Simulation summary

| Formula | Symmetry | Case | Method | Remark | Specific surface energy [J/m2] | experimental value |
|---|---|---|---|---|---|---|
| (0 0 1)-oriented beta-MnO₂ surface | - | 7.2 Å film | DFT (PBE) | not the ground state | 1.78 | - |
| (0 0 1)-oriented S2 Zn1 surface | Pa3̄ | 6.0 Å film | DFT (PBE) | - | 0.13 | - |
| (0 1 0)-oriented Si4 Ti1 V1 surface | Amm2 | 3.5 Å film | AM05 | doubtful: it includes the strain energy of another functional's geometry | 2.39 | - |
| (1 1 0)-oriented Au surface | Im3̄m | 6.9 Å film | PET-OMat-S (machine-learned potential) | - | 0.80 | Au (Fm-3m): mean surface energy 1.39 J/m² (at melting point) |
| Hf2NbTi2C5 | Imm2 | (010) surface, 6.7 Å film | MACE-MPA-0 (machine-learned potential) | - | 2.00 | - |
| (0 0 1)-oriented K1 Se2 V1 surface | C2/c | 7.8 Å film | DFT (PBEsol) | - | 0.75 | - |
| (112̄0)-oriented Al1 N4 Sc2 Y1 surface | R3m | 7.9 Å film | DFT (PBE) | doubtful: it includes the strain energy of another functional's geometry | 2.22 | - |
| (0 1 0)-oriented ordered Ge₀.₅Si₀.₅O₂ surface | Cmmm | 12.3 Å film | PET-MAD-S 1.6+D3(BJ) (machine-learned potential) | - | 1.47 | - |
| (0001)-oriented omega-Ti surface | - | 4.7 Å film | MACE-MPA-0 (machine-learned potential) | - | 2.33 | Ti (P63/mmc): mean surface energy 1.7 J/m² |
| (0 1 0)-oriented Mn1 Mo1 surface | Cmmm | 8.5 Å film | WC | doubtful: it includes the strain energy of another functional's geometry | 2.99 | - |
| (1 0 0)-oriented Al4 Ni3 Pt1 surface | Cmmm | 14.6 Å film | r2SCAN meta-GGA | doubtful: it includes the strain energy of another functional's geometry | 2.28 | - |
| (1 1 0)-oriented ordered Sc₀.₅In₀.₅N surface | P4/mmm | 9.1 Å film | rev-vdW-DF2 | doubtful: it includes the strain energy of another functional's geometry | 1.12 | - |
| (1 0 0)-oriented Al4 Cu1 Ru1 surface | I422 | 5.9 Å film | DFT (PBEsol) | - | 1.86 | - |
| (1 1 0)-oriented Co surface | Fm3̄m | 16.2 Å film | DFT (PBE) | - | 2.49 | Co (Fm-3m): mean surface energy 2.282 J/m² (high temperature, near melting point) |
| (112̄0)-oriented Al1 Cu1 surface | P6̄m2 | 5.5 Å film | DFT (PBEsol) | - | 1.32 | - |
| (1 1 0)-oriented ordered PbS₀.₅Se₀.₅ surface | P4/mmm | 9.0 Å film | DFT (PBE) | doubtful: it includes the strain energy of another functional's geometry | 0.20 | - |